Calculated properties

1. tetragonal YLuBi in P4/nmm, keeping the YLuSb lattice: DFT (r2SCAN) density of states within about 0.2 eV of the Fermi level 0.711 states/eV per atom
2. monoclinic Sr5N2Se2 in C2/m, under 4 GPa pressure: N12-SX calculated smallest direct gap 1.898 eV
3. UNi4In in F-43m: PBEsol+U calculated band gap 0.00 eV
4. rhombohedral InAlO3 in R3c, biaxially strained by -1% in the (0001) plane: evGW@r2SCAN calculated band gap 5.06 eV
5. tetragonal Ba2MgF6 in I4/mmm, under +1.5% shear between [001] and [100]: DFT-PBEsol energy relative to the unstrained cell 0.370 meV/atom, shear stress 0.546 GPa
6. tetragonal V3In in P4/mmm: hybrid DFT (HSE06) bulk modulus 157 GPa
7. orthorhombic MgV2O5 in Cmcm, under 9 GPa pressure: DFT-PBEsol magnetic moment 0.25 μB/atom
8. cubic HfZrPtCo in F-43m: r2SCAN+rVV10 magnetic moment 0.30 μB/atom
9. monoclinic ordered BaSi0.25Ge0.75 in Cm, under uniaxial strain of +1.6% in the [010] direction, other dimensions fixed: hybrid DFT (HSE06) calculated band gap 0.00 eV
10. rhombohedral Ca2AuP in R3m: hybrid DFT (HSE06) electron effective mass 0.40 m_e
11. Cu2AuIn in P4/mmm: AM05 formation energy -0.07 eV/atom
12. Sn9Si7 in P3m1, -0.75% biaxial strain in the (0001) plane: MS2 density of states within about 0.4 eV of the Fermi level 0.163 states/eV per atom
13. triclinic Cs2PbO2 in P-1: SCAN+rVV10 calculated smallest direct gap 1.982 eV
14. Zn3V2O8 in R-3m, -2% biaxial strain in the (0001) plane: hybrid DFT (HSE06) volume 10.9 Å³/atom
15. tetragonal MnAgIn2Te4 in I-42m: HSE12s density of states within about 0.2 eV of the Fermi level 0.300 states/eV per atom, spin polarisation near the Fermi level -17.50 %, largest spin moment on one atom 4.712 μB
16. orthorhombic MgBeSnPbP4 in Ama2: SCAN (remark: doubtful: it includes the strain energy of another functional's geometry) energy relative to the I-4 order 27.27 meV/atom
17. Ga4SeTe5 in Imm2, on the lattice of Sb4SeTe5: DFT-PBEsol density of states within about 0.2 eV of the Fermi level 0.491 states/eV per atom
18. trigonal ordered Sn0.5Si0.5O2 in P312, biaxially strained by -1.5% in the (0001) plane: DFT (r2SCAN) (remark: doubtful: the cell's symmetry or starting geometry may have kept it from a lower structure) calculated smallest direct gap 2.567 eV
19. trigonal Mg2Hg3ZnS6 in P3m1: EV93 hole mass (harmonic mean over directions) 0.470 m_e
20. orthorhombic Cr2Fe in Cmcm: LDA (VWN) calculated band gap 0.00 eV
21. orthorhombic BaPb2Te2Se in Immm, keeping the SrPb2Te2Se lattice: PET-OMat-S (machine-learned potential) bulk modulus 46 GPa
22. cubic Co3Ga in Pm-3m, +2% (001) biaxial strain, out-of-plane dimension fixed: OFR2 magnetic moment 1.04 μB/atom
23. tetragonal Ti3MnPd4 in P4/mmm, biaxially strained by -1.6% in the (001) plane: DFT-PBEsol volume 14.3 Å³/atom
24. AlB2-type BaGa2 in P6/mmm: DFT-PBEsol volume 27.8 Å³/atom